First-principles data

[HISS] MnPt2Co3 (C2/m): near-Fermi-level density of states (DOS, window half-width ≈ 0.2 eV) = 0.216 states/eV per atom, spin polarisation of the electronic states near the Fermi level = -17.68 %, highest spin magnetic moment among all atomic sites = 4.143 μ_B
[DFT-r2SCAN] Pt2Cu (Fd-3m): near-Fermi-level density of states (DOS, window half-width ≈ 0.2 eV) = 0.416 states/eV per atom